Computed values

Task: estimate the r2SCAN+rVV10 result for the (100) face of ZrPd3 [I4/mmm] (5.9 Å thick).
Answer: computed band gap 0.00 eV

Q: What does HSE06 hybrid DFT give for Ta2WMoP4 [P-6m2]?
A: The computed band gap is 0.00 eV.

Q: What does r2SCAN+D3(BJ) give for C3NH5Br [P-1]?
A: The computed band gap is 4.00 eV.

Task: estimate the HSE06 hybrid DFT result for CaMg3Ge8O20 [Pm].
Answer: computed band gap 4.75 eV

Q: What does r2SCAN meta-GGA give for the (100) face of Tl2MnSiSe4 [I-42m] (7.9 Å thick) (remark: not the ground state)?
A: The computed band gap is 0.75 eV.

Task: estimate the HSE06 hybrid DFT result for the (10-10) face of LaAg3Zn2 [P63/mmc] (7.9 Å thick).
Answer: computed band gap 0.00 eV

Task: estimate the HISS+SOC result for Ta2Ru [P4/mmm].
Answer: computed band gap 0.00 eV

Q: What does HISS give for the (010) face of Y4AlSe2 [Cmcm] (13.2 Å thick)?
A: The computed band gap is 0.00 eV.

Q: What does HSE06 hybrid DFT give for InGa4AlAs2N4 [P1]?
A: The computed band gap is 1.68 eV.

Task: estimate the rVV10 result for In2Sb2Te5S [Cm].
Answer: computed band gap 0.00 eV

Q: What does DD-r2SCANH give for Ba4SO3 [P-43m]?
A: The computed band gap is 4.47 eV.

Q: What does MS-B86bl give for the (110) face of V3W3N4 [P4mm] (8.2 Å thick)?
A: The computed band gap is 0.00 eV.

Q: What does HSE06 hybrid DFT give for the (100) face of Pb4SnSSe4 [C2/m] (12.3 Å thick)?
A: The computed band gap is 1.25 eV.

Q: What does DFT (PBEsol) give for HfTi2CrC4 [C2/m]?
A: The computed band gap is 0.00 eV.

Task: estimate the HSEsol result for a thin film exposing the (110) face of LaY4Au5 (about 10 Å thick, with nickel in place of the outermost gold).
Answer: computed band gap 0.00 eV

Q: What does DFT-LDA give for Nb2Au12ZnNi [I4/mmm]?
A: The computed band gap is 0.00 eV.

Q: What does r2SCAN meta-GGA give for Ta5Nb4 [Fmmm]?
A: The computed band gap is 0.00 eV.

Task: estimate the HSE06 hybrid DFT result for Rb5CuBiSb [R3m].
Answer: computed band gap 0.96 eV

Task: estimate the DFT-LDA result for the (11-20) face of ZnInF6 [R-3] (5.3 Å thick).
Answer: computed band gap 0.00 eV

Q: What does DFT-LDA give for Ag2ZnGeSe4 [Fmm2]?
A: The computed band gap is 0.00 eV.

Task: estimate the HSE06 hybrid DFT result for LuPtSn [P-62m].
Answer: computed band gap 0.00 eV

Task: estimate the DFT (PBEsol) result for SmTiGe [I4/mmm].
Answer: computed band gap 0.00 eV

Task: estimate the DFT (PBEsol) result for the (0001) face of Au2SnSb2 [R-3m] (8.0 Å thick).
Answer: computed band gap 0.00 eV

Task: estimate the revTPSS result for a 2D form of Sn3PtS8 [P2/m] (2 ML).
Answer: computed band gap 1.76 eV

Task: estimate the HSE06 hybrid DFT result for the (100) face of LaPd2GaGe [P4/nmm] (6.5 Å thick).
Answer: computed band gap 0.00 eV

Task: estimate the r2SCAN+D3(BJ) result for NbWS2Te2 [Cm].
Answer: computed band gap 0.00 eV

Task: estimate the HSE03 result for MgNiIn [Pnma].
Answer: computed band gap 0.00 eV

Q: What does HSEsol+SOC give for In2BiO5 [C2/c] (remark: doubtful: the cells may differ in a second way, such as a distortion that only some of them made, so their differences needn't come from the stated change)?
A: The computed band gap is 0.00 eV.

Q: What does HSE06@PBE give for the (010) surface of Al2PN [Cm] (15.6 Å film)?
A: The computed band gap is 3.19 eV.

Task: estimate the r2SCAN+SOC result for the (110) face of Sc5Ru4Au [P4/mmm] (6.8 Å thick).
Answer: computed band gap 0.00 eV

Task: estimate the DFT (PBEsol) result for the (101) face of Y5Pd4In [P4/mmm] (13.7 Å thick).
Answer: computed band gap 0.00 eV

Task: estimate the HSE06 hybrid DFT result for the (110) surface of PbCO2Cl [C2/m] (16.6 Å film).
Answer: computed band gap 4.48 eV